Simulation summary

With PET-OMAD, Reuss's bound at 300 K, on a structure that the potential relaxed and DFT didn't, we obtain for hexagonal Nb5Al3B (P63/mcm) a Reuss bulk modulus at 300 K by a learned potential of 143 GPa.
Calculations on GdNiZnGa3 (Cmcm) with a learned potential, Reuss's bound at 300 K, on a structure that the potential relaxed and DFT didn't yield a Reuss bulk modulus at 300 K by a learned potential of 89.9 GPa.
Calculations on orthorhombic Cd3AsI3 (Pmm2) with a learned potential, Reuss's bound at 300 K, on a structure that the potential relaxed and DFT didn't yield a Reuss bulk modulus at 300 K by a learned potential of 18.9 GPa.
With a learned potential, Reuss's bound at 300 K, on a structure that the potential relaxed and DFT didn't, we obtain for tetragonal ordered Mg0.5Hg0.5Te (I-42d) a Reuss bulk modulus at 300 K by a learned potential of 43.8 GPa.
Calculations on rhombohedral ScAl(BO3)2 (R-3) with PET-OMAD, Reuss's bound at 300 K (on a structure that the potential relaxed and DFT didn't) yield a Reuss bulk modulus at 300 K by a learned potential of 174 GPa.
With a learned potential, Reuss's bound at 300 K, on a structure that the potential relaxed and DFT didn't, we obtain for BaAgP (P63/mmc) a Reuss bulk modulus at 300 K by a learned potential of 55.1 GPa.
With a learned potential, Reuss's bound at 300 K, on a structure that the potential relaxed and DFT didn't, we obtain for NiPtAl3 (P-3m1) a Reuss bulk modulus at 300 K by a learned potential of 146.7 GPa.
Calculations on hexagonal CsTaO2Cl2 (P-62m) with PET-OMAD, Reuss's bound at 300 K (on a structure that the potential relaxed and DFT didn't) yield a Reuss bulk modulus at 300 K by a learned potential of 20 GPa.
With a learned potential, Reuss's bound at 300 K, on a structure that the potential relaxed and DFT didn't, we obtain for Cs2La3SbTe4 (R-3m) a Reuss bulk modulus at 300 K by a learned potential of 31.4 GPa.
With PET-OMAD, Reuss's bound at 300 K (on a structure that the potential relaxed and DFT didn't), we obtain for hexagonal Ta3Os9Si3B2 (P-62m) a Reuss bulk modulus at 300 K by a learned potential of 292 GPa.
With PET-OMAD, Reuss's bound at 300 K (on a structure that the potential relaxed and DFT didn't), we obtain for rhombohedral Mg5PbBi2 (R-3m) a Reuss bulk modulus at 300 K by a learned potential of 35 GPa.
Calculations on tetragonal BiPd2O4 (I41/a) with a learned potential, Reuss's bound at 300 K, on a structure that the potential relaxed and DFT didn't yield a Reuss bulk modulus at 300 K by a learned potential of 153.5 GPa.
With a learned potential, Reuss's bound at 300 K, on a structure that the potential relaxed and DFT didn't, we obtain for Na3GdMn2O6 (P-1) a Reuss bulk modulus at 300 K by a learned potential of 77.5 GPa.
Calculations on rhombohedral NaAlS2 (R-3m) with a learned potential, Reuss's bound at 300 K, on a structure that the potential relaxed and DFT didn't yield a Reuss bulk modulus at 300 K by a learned potential of 63.3 GPa.
Calculations on tetragonal ZnFe2Te4O12 (I-42d) with a learned potential, Reuss's bound at 300 K, on a structure that the potential relaxed and DFT didn't yield a Reuss bulk modulus at 300 K by a learned potential of 33.9 GPa.
With PET-OMAD, Reuss's bound at 300 K (on a structure that the potential relaxed and DFT didn't), we obtain for tetragonal GeTa4O12 (I-4) a Reuss bulk modulus at 300 K by a learned potential of 138 GPa.
With PET-MAD, Reuss's bound at 300 K (on a structure that the potential relaxed and DFT didn't), we obtain for cubic LuTl3 (Pm-3m) a Reuss bulk modulus at 300 K by a learned potential of 49 GPa.
Calculations on orthorhombic CsSbTeO6 (Imma) with PET-OMAD, Reuss's bound at 300 K (on a structure that the potential relaxed and DFT didn't) yield a Reuss bulk modulus at 300 K by a learned potential of 104 GPa.
Calculations on monoclinic Sr2Mn3O8 (C2/m) with PET-OMat, Reuss's bound at 300 K (on a structure that the potential relaxed and DFT didn't) yield a Reuss bulk modulus at 300 K by a learned potential of 106 GPa.
Calculations on Li2Ti3Ag5 (P4/nmm) with PET-MAD, Reuss's bound at 300 K (on a structure that the potential relaxed and DFT didn't) yield a Reuss bulk modulus at 300 K by a learned potential of 67 GPa.
Calculations on Cr3Ir4O14 (P42/mnm) with a learned potential, Reuss's bound at 300 K, on a structure that the potential relaxed and DFT didn't yield a Reuss bulk modulus at 300 K by a learned potential of 250.7 GPa.
With a learned potential, Reuss's bound at 300 K, on a structure that the potential relaxed and DFT didn't, we obtain for tetragonal La2SmNb3O12 (I41/amd) a Reuss bulk modulus at 300 K by a learned potential of 120.1 GPa.
With PET-MAD, Reuss's bound at 300 K (on a structure that the potential relaxed and DFT didn't), we obtain for orthorhombic KBiTi2O6 (Pmm2) a Reuss bulk modulus at 300 K by a learned potential of 37 GPa.
With a learned potential, Reuss's bound at 300 K, on a structure that the potential relaxed and DFT didn't, we obtain for trigonal Mg2CdF6 (P-31m) a Reuss bulk modulus at 300 K by a learned potential of 89.4 GPa.
Calculations on BaTa2O6 (P4/mmm) with PET-OMAD, Reuss's bound at 300 K (on a structure that the potential relaxed and DFT didn't) yield a Reuss bulk modulus at 300 K by a learned potential of 194 GPa.
With a learned potential, Reuss's bound at 300 K, on a structure that the potential relaxed and DFT didn't, we obtain for monoclinic CaMgP2Se6 (Pc) a Reuss bulk modulus at 300 K by a learned potential of 36.1 GPa.
Measurements on LaPO4 (monazite, P21/c) find a bulk modulus of 99 GPa. Calculations on LaPO4 (P6222) with PET-MAD, Reuss's bound at 300 K (on a structure that the potential relaxed and DFT didn't) yield a Reuss bulk modulus at 300 K by a learned potential of 89 GPa.
Calculations on orthorhombic Mn2S3O12 (P212121) with a learned potential, Reuss's bound at 300 K, on a structure that the potential relaxed and DFT didn't yield a Reuss bulk modulus at 300 K by a learned potential of 43.5 GPa.
Calculations on TiVB4 (P6/mmm) with PET-OMAD, Reuss's bound at 300 K (on a structure that the potential relaxed and DFT didn't) yield a Reuss bulk modulus at 300 K by a learned potential of 231 GPa.
Calculations on orthorhombic titanium diphosphide (TiP2) (Pnma) with a learned potential, Reuss's bound at 300 K, on a structure that the potential relaxed and DFT didn't yield a Reuss bulk modulus at 300 K by a learned potential of 131.5 GPa.